First-principles data

formula	symmetry	method	magnetization M [μ_B/atom]
NH4ClO2	P-421m	r²SCAN+D4	0.00